DFT results

Q: What does ωB97M-V//ωB97X-D3(BJ) give for the bimolecular gas-phase insertion step SiCl$_2$ + MoO$_2$I$_2$ → MoO$_2$(SiCl$_2$I)I (remark: this method missed its lab check on transition metals' reaction enthalpies; a species has a lower, rearranged form)?
A: The reaction enthalpy at 298 K is -97.2 kJ/mol, the Gibbs energy of reaction at 100 °C and 1 bar is -35.7 kJ/mol, the Gibbs energy of reaction at 200 °C and 1 bar is -17.9 kJ/mol, the Gibbs energy of reaction at 300 °C and 1 bar is -0.1 kJ/mol and the Gibbs energy of reaction at 400 °C and 1 bar is 17.7 kJ/mol.

Q: What does PBE0-D3(BJ) give for the gas-phase reaction Al(EtCp)I2 → AlHI2 + cyclo[C(CHCH3)CHCHCHCH] (remark: not checked against measurements)?
A: The reaction enthalpy at 298 K is 206.4 kJ/mol and the reaction entropy at 298 K and 1 bar is 183 J/(mol K).

Q: What does PBE0-D3(BJ) give for the gas-phase reaction SiH3(NEt2) + HF → SiH3F + HNEt2 (remark: not checked against measurements)?
A: The reaction enthalpy at 298 K is -77.1 kJ/mol and the reaction entropy at 298 K and 1 bar is 9 J/(mol K).

Q: What does ωB97M-V//PBE0-D3(BJ) give for the gas-phase reaction SiBr(CH3)3 → SiBr(CH3)2 + CH3 (remark: not checked against measurements)?
A: The reaction enthalpy at 298 K is 394.1 kJ/mol.

Q: What does PW6B95-D3(BJ)//ωB97X-D3(BJ) give for the gas-phase reaction HfCpCl3 + SiF(OSiH3)3 → HfCl3F + Si(OSiH3)3(cyclo[CHCHCHCHCH]) (second reactant: a molecular model of a fluoride; surface modeled: silica) (remark: not checked against measurements)?
A: The reaction enthalpy at 298 K is 124.0 kJ/mol.

Q: What does r²SCAN-D4//ωB97X-D3(BJ) give for the gas-phase silylation WO2Cl2 + SiH4 → WO2(SiH3)Cl + HCl (remark: not checked against measurements)?
A: The reaction enthalpy at 298 K is 124.4 kJ/mol.

Task: estimate the PW6B95-D3(BJ)//ωB97X-D3(BJ) result for the gas-phase reaction Si(CH3)3(NHSi(CH3)3) + SiH(NH2)3 → SiH(CH3)3 + Si(CH3)3(NHSi(NH2)3) (second reactant: a molecular model of a hydride on nitride; surface modeled: silicon nitride) (remark: not checked against measurements).
Answer: reaction enthalpy at 298 K -15.2 kJ/mol

Q: What does optB88-vdW//PBE0-D3(BJ) give for the gas-phase reaction Nb(CH3O)5 → Nb(CH3O)4 + CH3O (remark: not checked against measurements)?
A: The reaction enthalpy at 298 K is 383.3 kJ/mol.

Task: estimate the CCSD(T)//ωB97X-D3(BJ) result for the gas-phase reaction Al(CH3CH(CH3)O)(CH3)2 + SiH(NH2)3 → AlH(CH3)2 + Si(NH2)3(OCH(CH3)2) (second reactant: a molecular model of a hydride on nitride; surface modeled: silicon nitride) (remark: not checked against measurements).
Answer: reaction enthalpy at 298 K 22.7 kJ/mol

Q: What does r²SCAN-D4//PBE0-D3(BJ) give for the gas-phase reaction RuCpEt(CO)2 + HF → RuCpF(CO)2 + C2H6 (remark: not checked against measurements)?
A: The reaction enthalpy at 298 K is -20.2 kJ/mol.

Q: What does ωB97M-V//PBE0-D3(BJ) give for the gas-phase reaction Hf(MeCp)2Me(OMe) + H2O → Hf(MeCp)2Me(OH) + MeOH (remark: not checked against measurements)?
A: The reaction enthalpy at 298 K is 9.5 kJ/mol, the Gibbs energy of reaction at 298 K and 1 bar is 5 kJ/mol, the Gibbs energy of reaction at 500 K and 1 bar is 1 kJ/mol and the Gibbs energy of reaction at 700 K and 1 bar is -4 kJ/mol.

Q: What does CCSD(T)//ωB97X-D3(BJ) give for the gas-phase ligand-exchange reaction Co(CH$_2$CHCH$_2$)(CO)$_3$ + AlH$_3$ → CoH(CO)$_3$ + AlH$_2$(CH$_2$CHCH$_2$) (remark: not checked against measurements; a large T1 diagnostic)?
A: The reaction enthalpy at 298 K is 84.0 kJ/mol.

Q: What does CCSD(T)//PBE0-D3(BJ) give for the gas-phase reaction AlH2Et → AlH3 + C2H4 (remark: not checked against measurements)?
A: The reaction enthalpy at 298 K is 114.4 kJ/mol.

Task: estimate the PBE0-D3(BJ) result for the gas-phase reaction Ge(iPr)Cl3 → GeHCl3 + propene (remark: not checked against measurements).
Answer: reaction enthalpy at 298 K 145.6 kJ/mol and reaction entropy at 298 K and 1 bar 167 J/(mol K)

Q: What does ωB97M-V//ωB97X-D3(BJ) give for the gas-phase oxidative addition Pt(CH3)2(cod) + HCl → PtH(CH3)2(cod)Cl (cod: 1,5-cyclooctadiene) (remark: this method missed its lab check on transition metals' reaction enthalpies; a species has a lower, rearranged form; the path may end in a higher isomer of the product)?
A: The reaction enthalpy at 298 K is -14.1 kJ/mol, the Gibbs energy of reaction at 100 °C and 1 bar is 39.6 kJ/mol, the Gibbs energy of reaction at 200 °C and 1 bar is 54.2 kJ/mol, the Gibbs energy of reaction at 300 °C and 1 bar is 68.9 kJ/mol and the Gibbs energy of reaction at 400 °C and 1 bar is 83.5 kJ/mol.

Task: estimate the ωB97M(2)//PBE0-D3(BJ) result for the gas-phase reaction Bi(NEt2)3 + NH3 → Bi(NH2)(NEt2)2 + HNEt2 (remark: not checked against measurements).
Answer: reaction enthalpy at 298 K 6.7 kJ/mol

Q: What does RPBE//PBE0-D3(BJ) give for the gas-phase reaction CH3C(CH3)NC(CH3)O → CH3C(CH3)N + CH3CO (remark: not checked against measurements)?
A: The reaction enthalpy at 298 K is 274.7 kJ/mol.

Task: estimate the r²SCAN+rVV10//PBE0-D3(BJ) result for the gas-phase reaction Al(CH3CH(CH2)CH3)Cl2 → AlHCl2 + CH3C(CH2)CH3 (remark: the same calculation in ωB97M-V missed its lab check).
Answer: reaction enthalpy at 298 K 116.9 kJ/mol

Task: estimate the CCSD(T)//ωB97X-D3(BJ) result for the vapor-phase conversion of RuCl2(CO)3 and BH3 into RuHCl(CO)3 and BH2Cl by exchange of ligands (remark: not checked against measurements).
Answer: reaction enthalpy at 298 K -90.6 kJ/mol

Task: estimate the ωB97M-V//ωB97X-D3(BJ) result for the gas-phase oxidative addition Ru(CO)4 + SiH2Cl2 → Ru(SiH2Cl)Cl(CO)4 (remark: this method missed its lab check on transition metals' reaction enthalpies).
Answer: reaction enthalpy at 298 K -108.9 kJ/mol, Gibbs energy of reaction at 100 °C and 1 bar -42.0 kJ/mol, Gibbs energy of reaction at 200 °C and 1 bar -23.5 kJ/mol, Gibbs energy of reaction at 300 °C and 1 bar -5.2 kJ/mol and Gibbs energy of reaction at 400 °C and 1 bar 13.1 kJ/mol

Task: estimate the ωB97M(2)//PBE0-D3(BJ) result for the gas-phase reaction Si2Cl6 → SiCl4 + SiCl2 (remark: not checked against measurements).
Answer: reaction enthalpy at 298 K 135.1 kJ/mol

Q: What does PBE0-D3(BJ) give for the gas-phase reaction La(NEtMe)3 + H2O → La(NEtMe)2(OH) + HNEtMe (remark: not checked against measurements)?
A: The reaction enthalpy at 298 K is -69.9 kJ/mol and the reaction entropy at 298 K and 1 bar is 47 J/(mol K).

Task: estimate the r²SCAN-D4//ωB97X-D3(BJ) result for the gas-phase ligand exchange TiCpCl3 + Si2H6 → TiHCpCl2 + SiH3SiH2Cl (remark: not checked against measurements).
Answer: reaction enthalpy at 298 K 78.1 kJ/mol

Q: What does r²SCAN-D4//ωB97X-D3(BJ) give for the gas-phase protolysis Ir(C2H4)2Cp + HCl → Ir(C2H4)2Cl + CpH (remark: the same calculation in ωB97M-V missed its lab check on transition metals' reaction enthalpies)?
A: The reaction enthalpy at 298 K is 103.2 kJ/mol.